DFT results

formula, space group, functional, surface energy [J/m2]
Al2Ba8Si35Zn9(11-20) surface, "R3, No. 146", DFT-r2SCAN, 0.84